DFT results

Crystal & Symmetry & System & Functional & Result \\
\hline
MgB12H9 & P-3m1 & - & r2SCANh & theoretical minimum direct band gap 5.34 eV; crystallographic density D$_x$ 1.17 g/cm³; energy relative to the most stable decomposition products -32 meV atom⁻¹ \\
AcTaO$_4$ & C2/c & - & r2SCAN & compression modulus 103 GPa \\
AgMn$_2$AlTe$_4$ & I$\bar{4}$2m & - & derived from the RPA on the spins' coupling (on r2SCAN+U's orbitals) & energy gain of the best antiparallel spin arrangement over parallel alignment in the random phase approximation 32 meV per magnetic atom \\
Nb$_4$BeSi & P4/mcc & (112) face & r2SCAN & surface energy γ 2.67 J m-2 \\
Ti$_2$NiB$_2$ & Cmmm & - & r2SCAN & compression modulus 214 GPa \\
ZnAl$_2$SnO$_6$ & P1 & - & r2SCAN+rVV10 & magnetic moment per atom 0.00 μB per atom \\
Fe$_3$ScO$_6$ & P2$_1$ & - & r2SCAN+U & maximum local magnetic moment 3.89 μ_B; magnetization 0.00 T; energy of the lowest non-ferromagnetic order relative to the ferromagnetic state -194 meV per magnetic atom \\
Co$_2$Zn$_2$Al & I4/mmm & - & r2SCAN+rVV10 & volume 11.9 Å^3/atom \\